Computed values

alpha-quartz silicon dioxide, N interstitial (N_i), charge 0, spin 1/2, about C1 symmetry, nucleus: Si with 4 O at 1.61 to 1.62 Å, 2.74 Å from the atom with the most spin; PBEsol on HSE06 geometries (remark: the isotropic part lacks core polarization); isotropic hyperfine interaction with the ²⁹Si nucleus: 0.52 MHz; anisotropic ²⁹Si hyperfine constant b (A∥ = a + 2b): -0.56 MHz
H interstitial in 2:3:1 (In:Ga:Zn) amorphous In-Ga-Zn oxide, realization no. 3 of the 174-atom cell, electron chemical potential at the CBM, atomic reference ½H2; DD-PBE0 (remark: a learned potential made the glass; not checked against measurements); formation energy E^f[X^q] of the lowest-energy site, q = +1: -0.38 eV; lowest formation energy over sites at charge -1, considering only hydride configurations at -1: 0.11 eV; formation energy of a hydroxyl with two nearby trapped electrons at the most stable site in charge state -1: -0.48 eV
polycrystalline fcc Cu metallization line with a 1 nm insulating liner, trench twice as deep as wide, 295 K, diffuse walls, grain length a third of the conductor's width; PBEsol + a Boltzmann-Landauer line model (remark: not checked against measurements; some of the line model's inputs missed their lab checks; the grain boundaries' resistance may not be converged; the grain boundaries' resistance may depend on the cell); R/L (w_trench = 12 nm): 511 Ω/μm
an extra K atom in amorphous La2Si2O7, charge +1, Fermi level at mid-gap, mean over cells' lowest sites; r2SCAN+rVV10 on r2SCAN geometries (remark: not checked against measurements; a learned potential made the glass); solution energy with respect to elemental bulk K: -1.98 eV; incorporation energy relative to an isolated K atom: -2.90 eV